With PBEsol, we obtain for tetragonal CuRh in P4/nmm, no. 129 an ab-plane electron-phonon resistivity at 300 K of 11.99 micro-ohm cm, a phonon resistivity ρ_ph parallel to c at T = 300 K of 14.55 micro-ohm cm, an electron-phonon coupling strength λ of 0.275 and an electronic mean free path ℓ at 300 K of 7.407 nm.

With PBEsol, we obtain for AgZnPO4 in I-4 an electron effective mass of 0.43 m₀.

With PET-OMat-S (machine-learned potential), we obtain for tetragonal PdPt₂Rh in P4/mmm, no. 123 a C44 of 83.96 GPa, a Voigt-Reuss-Hill Poisson ratio ν_VRH of 0.359, a polycrystalline P-wave velocity of 4.306 km s⁻¹, a polycrystalline transverse sound velocity of 2.017 km s⁻¹ and a θ_D from the mean sound velocity of 273.5 K.

Calculations on CaAg5Ga in I-4m2 with HSE06 yield a mean atomic volume of 19.6 Å3/atom.

Calculations on hexagonal LiLuZn in P-62m, no. 189 with PBEsol yield a DOS within ~0.4 eV of E_F of 0.805 states/eV per atom.

With r²SCAN+D3(BJ), we obtain for monoclinic Hf₂PtSSe₃Te₂ in Cm, no. 8 (+3% biaxial strain in the (001) plane, other dimensions held) a strain energy per atom of 17.85 meV/atom and a ⟨σ_∥⟩ (tension positive) of 3.564 GPa.

With PET-MAD-S 1.6 (machine-learned potential), we obtain for hexagonal GaPtSc in P-6m2, no. 187 (remark: without LO-TO splitting) a highest phonon wavenumber at q = 0 (without LO–TO splitting) of 227 cm⁻¹.

With PET-OMat-S+D3(BJ) (machine-learned potential), we obtain for CuZnInSe3 in Cm a lowest Γ-point phonon frequency excluding acoustic modes (imaginary reported as negative) of 46.63 cm⁻¹.